Simulation summary

HfIrSb (P-42m)
functional: vdW-DF3-opt2
volume per atom: 21.4 Å3/atom

ordered Ba0.5Sr0.5SbH (P1, triclinic)
functional: DFT-PBEsol
volume per atom: 26.1 Å3/atom

ordered SrPb2Te1.5Se1.5 (C2/m, monoclinic)
functional: DFT-HSE06
volume per atom: 32.8 Å3/atom

TiWHf2O8 (Immm, orthorhombic)
functional: DFT-r2SCAN
volume per atom: 11.8 Å3/atom